Calculated properties

compound	case	theory	mean Bader charge on Sr atoms [e]	mean Bader charge on Zr atoms [e]	mean Bader charge on O atoms [e]
Sr-doped polar orthorhombic ZrO2 (Pca2₁) with Sr on 6.25% of cation sites and charge-compensating vacancies on 3.12% of O sites	in-plane lattice fixed to the polar phase's (001) plane at +2% biaxial strain, most stable orientation of this phase, one Zr30Sr2O62 special quasirandom structure	r2SCAN+rVV10	1.60	2.68	-1.35